Calculated properties

Crystal	Space group	Case	experiment	Theory	Remark	Result
Hg2CdS3	Cmc21	electrons	-	r2SCAN with spin–orbit coupling	The undoped crystal's own electrons and holes change the coefficient by 10 μV/K or more up to 10¹⁸ per cm³ at 900 K, and the second set's often at heavier doping and lower temperature too. Those values hang on the gap, and on giving electrons and holes the same relaxation time. r2SCAN usually makes a gap too narrow. HSE06 gives these bands a gap of 1.02 eV	S at carrier concentration 1e+18 cm⁻³ and T = 900 K -207 uV/K; S at carrier concentration 1e+19 cm⁻³ and T = 900 K -148 uV/K
TlBiS2	R-3m	-	-	r2SCAN and r2SCAN+rVV10	-	optical dielectric constant 13.0; lattice contribution to the static dielectric constant 72.1; real part of the refractive index 3.61; birefringence 0.083; normal-incidence reflectance below the band gap 0.320; electronic polarizability α$_e$ 20.4 Å³ per formula unit
zinc tungsten oxide	No. 14	n-type carriers	-	r2SCAN with spin–orbit coupling	The undoped crystal's own electrons and holes change the coefficient by 10 μV/K or more up to 10¹⁸ per cm³ at 900 K, and the second set's often at heavier doping and lower temperature too. Those values hang on the gap, and on giving electrons and holes the same relaxation time. r2SCAN usually makes a gap too narrow. HSE06 gives these bands a gap of 2.03 eV	peak relaxation-time-normalized power factor at room temperature 8.7 ×10¹⁰ W/(m K² s); peak relaxation-time-normalized power factor at 600 K 21 ×10¹⁰ W/(m K² s); peak relaxation-time-normalized power factor at 900 K 31 ×10¹⁰ W/(m K² s)
KYTe$_2$	No. 166	hole carriers	-	r2SCAN with spin–orbit coupling	-	S at carrier concentration 1e+18 cm⁻³ and T = 300 K 400 uV/K; S at carrier concentration 1e+19 cm⁻³ and T = 300 K 212 uV/K; S at carrier concentration 1e+20 cm⁻³ and T = 300 K 77 uV/K; S at carrier concentration 1e+21 cm⁻³ and T = 300 K 25 uV/K
Mn$_2$PdO$_6$	No. 12	at 300 kelvin	-	r2SCAN+U+rVV10	-	median group velocity of heat-carrying phonons along the direction of lowest thermal conductivity 1.4 km/s; median lifetime of heat-carrying phonons along the direction of lowest thermal conductivity 48 ps
Ca$_2$BN$_2$F	No. 62	hole carriers	-	r2SCAN with spin–orbit coupling	-	S at carrier concentration 1e+18 cm⁻³ and T = 900 K 672 uV/K; S at carrier concentration 1e+19 cm⁻³ and T = 900 K 474 uV/K; S at carrier concentration 1e+20 cm⁻³ and T = 900 K 278 uV/K; S at carrier concentration 1e+21 cm⁻³ and T = 900 K 106 uV/K
RbLiCrO4	P31c	electrons	-	HSE06 with spin–orbit coupling	The electrons are so heavy that they may hop rather than move in bands, which the calculation assumes	peak relaxation-time-normalized power factor at room temperature 12 ×10¹⁰ W/(m K² s); peak relaxation-time-normalized power factor at 600 K 12 ×10¹⁰ W/(m K² s); peak relaxation-time-normalized power factor at 900 K 9.9 ×10¹⁰ W/(m K² s)
W$_7$MoSe$_{16}$	No. 187	hole carriers	-	r2SCAN with spin–orbit coupling	The undoped crystal's own electrons and holes change the coefficient by 10 μV/K or more up to 10¹⁸ per cm³ at 900 K, and the second set's often at heavier doping and lower temperature too. Those values hang on the gap, and on giving electrons and holes the same relaxation time. r2SCAN usually makes a gap too narrow. HSE06 gives these bands a gap of 1.40 eV	S at carrier concentration 1e+18 cm⁻³ and T = 900 K 559 uV/K; S at carrier concentration 1e+19 cm⁻³ and T = 900 K 459 uV/K; S at carrier concentration 1e+20 cm⁻³ and T = 900 K 268 uV/K; S at carrier concentration 1e+21 cm⁻³ and T = 900 K 98 uV/K
MnCl$_2$·2H$_2$O	No. 12	-	formation enthalpy = -1092 kJ/mol for MnCl2(H2O)2 (monoclinic)	r2SCAN+U+rVV10	-	formation enthalpy -1.29 eV per atom
Y$_6$SeO$_{12}$	No. 148	at 300 kelvin	-	DFT (r2SCAN)	-	intragranular κ$_{lat}$ along the a axis (grain size 100 nm) 3.6 W/m·K; κ$_L$ along b in a single 100 nm grain 3.6 W/m·K; single-grain lattice thermal conductivity κ$_l$ (c axis, 100 nm grain) 4.3 W/m·K
NiU$_2$O$_6$	No. 150	at 300 kelvin	-	r2SCAN+U	-	κ$_L$ along a 4.9 W/m·K; κ$_L$ along b 4.9 W/m·K; lattice thermal conductivity κ$_l$ in the c direction 7.3 W/m·K
PbNiF$_6$	No. 148	-	-	hybrid DFT (HSE06)	-	optical dielectric constant 2.60; real part of the refractive index 1.61; birefringence 0.026; normal-incidence reflectance below the band gap 0.055; electronic polarizability α$_e$ 8.91 Å³ per formula unit